Simulation summary

monoclinic AgIn₂AsTe₂ (Cc, #9)
functional: r2SCAN+rVV10
compression modulus: 48 GPa

hexagonal ZrTaNi₆ (P6̄m2, #187)
functional: r2SCAN
compression modulus: 217 GPa